According to DFT-HSE06, the (001) surface of Li3Ba2NbN4 [C2/c] (14.3 Å film) has a surface energy of 0.88 J m-2.

At the MGGAC level, neutral carbon at an interstitial site in orthorhombic perovskite potassium niobate (cell size N_atoms = 30) (remark: doubtful) shows a calculated largest eigenvalue gap in the neighborhood of the Fermi level of 1.140 eV.